Simulation summary

DFT (r2SCAN) run on HoMnO3 in Pnma finished: E_form = -3.07 eV atom⁻¹
DFT (PBE) run on LiBaAuSnAs in P4/nmm finished: E_form = -0.76 eV atom⁻¹
r2SCAN+rVV10 run on monoclinic Hf2SnGeTe6 in Cm finished: E_form = -0.63 eV atom⁻¹
DFT (r2SCAN) run on cubic double perovskite Ba2YNbO6 finished: E_form = -3.40 eV atom⁻¹